* WVS2Te2 [P3m1, No. 156], fixed NbWS2Te2 cell: DFT-HSE06 DOS within ~0.2 eV of EF 0.149 states/eV per atom, spin polarization near EF 17.78 %, maximum atom-resolved spin moment 1.454 μ_B
* NiMoTi2 [P4/mmm, No. 123]: DFT-HSE06 DOS within ~0.2 eV of EF 0.631 states/eV per atom